Computed values

cubic NSc₃Sn (space group Pm3̄m, no. 221) | r²SCAN | formation energy -1.29 eV per atom
film of P4₂/mnm MgF₂(101) on P4₂/mnm TiO₂(101), coincidence cell 3 | r²SCAN+rVV10 with HSE06 band edges | valence offset (film less substrate) -2.98 eV | conduction offset (film less substrate) 3.27 eV
P6422 TaSi2(10-10) on P63/mmc BN(0001), fit 2 | r²SCAN+rVV10 (remark: this method failed a lab check: work of separation) | work of separation 0.597 J/m²
P6₃/mmc Ti₂AlN(0001)/P4₂/mnm SnO₂(100) | r²SCAN+rVV10 with HSE06 band edges (remark: this method failed a lab check: a barrier's change between two metals on one substrate) | electron barrier -0.531 eV | hole barrier 3.38 eV